DFT results

| Crystal | Symmetry | Theory | Result |
|---|---|---|---|
| Ce2CuKS5 | I4/mcm | r²SCAN | n-type DOS effective mass 12 m0; conduction-band effective DOS at 300 K 1e+21 cm⁻³; energy separation between the two lowest conduction bands 0.00 eV; effective mass of holes 1.1 m0; m_dh* 2.3 m0; N_V (300 K) 9e+19 cm⁻³ |
| MgO4Zn3 | Cm | r²SCAN | n-type DOS effective mass 0.25 m0; conduction-band effective DOS at 300 K 3.2e+18 cm⁻³; energy separation between the two lowest conduction bands 4.36 eV; effective mass of holes 2.1 m0; m_dh* 2.9 m0; N_V (300 K) 1.2e+20 cm⁻³ |
| AlEuH6Na | F-43m | r²SCAN | n-type DOS effective mass 0.67 m0; conduction-band effective DOS at 300 K 1.4e+19 cm⁻³; energy separation to the next conduction band of the same spin 1.46 eV; spin splitting between the conduction band edges 0.47 eV; effective mass of holes 2.1 m0; m_dh* 2.1 m0 |
| Cs2AcPuO6 | Fm-3m | r²SCAN | n-type DOS effective mass 25 m0; conduction-band effective DOS at 300 K 3e+21 cm⁻³; energy separation to the next conduction band of the same spin 0.00 eV; effective mass of holes 1.4 m0; m_dh* 2.9 m0; N_V (300 K) 1.2e+20 cm⁻³ |
| Ca4Cl6O | P6_3mc | r²SCAN | n-type DOS effective mass 5.0 m0; conduction-band effective DOS at 300 K 2.8e+20 cm⁻³; energy separation between the two lowest conduction bands 0.00 eV; effective mass of holes 8.4 m0; m_dh* 10 m0; N_V (300 K) 8e+20 cm⁻³ |
| K4NaF5 | R-3m | r²SCAN | n-type DOS effective mass 0.55 m0; conduction-band effective DOS at 300 K 1e+19 cm⁻³; energy separation between the two lowest conduction bands 0.55 eV; m_dh* 24 m0; N_V (300 K) 2.9e+21 cm⁻³; energy separation between the two highest valence bands 0.01 eV |
| beta-hafnium nitride chloride | - | r²SCAN+rVV10 | n-type DOS effective mass 3.1 m0; conduction-band effective DOS at 300 K 1.4e+20 cm⁻³; energy separation between the two lowest conduction bands 1.22 eV; effective mass of holes 1.2 m0; m_dh* 1.2 m0; N_V (300 K) 3.2e+19 cm⁻³ |
| Cl2F5Tl3Zn2 | I4/mmm | r²SCAN+rVV10 | n-type DOS effective mass 0.72 m0; conduction-band effective DOS at 300 K 1.5e+19 cm⁻³; energy separation between the two lowest conduction bands 0.78 eV; effective mass of holes 0.63 m0; m_dh* 3.0 m0; N_V (300 K) 1.3e+20 cm⁻³ |
| BrI2Si | C2/m | r²SCAN+rVV10 | n-type DOS effective mass 1.4 m0; conduction-band effective DOS at 300 K 4e+19 cm⁻³; energy separation between the two lowest conduction bands 0.47 eV; effective mass of holes 3.0 m0; m_dh* 6.0 m0; N_V (300 K) 3.7e+20 cm⁻³ |
| Cr3LiO8 | C2/m | r²SCAN+U | n-type DOS effective mass 7.0 m0; conduction-band effective DOS at 300 K 4.7e+20 cm⁻³; energy separation to the next conduction band of the same spin 0.02 eV; effective mass of holes 13 m0; m_dh* 15 m0; N_V (300 K) 1.5e+21 cm⁻³ |
| C10H10Cl2N2O4 | P2_1/c | r²SCAN+rVV10 | n-type DOS effective mass 9.6 m0; conduction-band effective DOS at 300 K 7.5e+20 cm⁻³; energy separation between the two lowest conduction bands 0.00 eV; effective mass of holes 7.0 m0; m_dh* 7.8 m0; N_V (300 K) 5.5e+20 cm⁻³ |
| NaBa2CuH6 | Fm-3m | r²SCAN | n-type DOS effective mass 1.1 m0; conduction-band effective DOS at 300 K 2.9e+19 cm⁻³; energy separation between the two lowest conduction bands 0.07 eV; effective mass of holes 0.44 m0; m_dh* 0.86 m0; N_V (300 K) 2e+19 cm⁻³ |
| NaRhTe2 | P-3m1 | r²SCAN+rVV10 | n-type DOS effective mass 0.91 m0; conduction-band effective DOS at 300 K 2.2e+19 cm⁻³; energy separation between the two lowest conduction bands 0.67 eV; effective mass of holes 0.65 m0; m_dh* 2.7 m0; N_V (300 K) 1.1e+20 cm⁻³ |
| AlInLi2Te4 | I-4 | r²SCAN+rVV10 | n-type DOS effective mass 0.53 m0; conduction-band effective DOS at 300 K 9.7e+18 cm⁻³; energy separation between the two lowest conduction bands 0.69 eV; effective mass of holes 0.81 m0; m_dh* 1.1 m0; N_V (300 K) 2.7e+19 cm⁻³ |
| C18H15Cl6NO5 | P1 | r²SCAN+rVV10 | n-type DOS effective mass 6.9 m0; conduction-band effective DOS at 300 K 4.5e+20 cm⁻³; energy separation between the two lowest conduction bands 0.14 eV; effective mass of holes 27 m0; m_dh* 16 m0; N_V (300 K) 1.6e+21 cm⁻³ |
| Cs3La2NpS6 | C2/m | r²SCAN+rVV10 | n-type DOS effective mass 1.2 m0; conduction-band effective DOS at 300 K 3.5e+19 cm⁻³; energy separation to the next conduction band of the same spin 0.25 eV; effective mass of holes 33 m0; m_dh* 14 m0; N_V (300 K) 1.3e+21 cm⁻³ |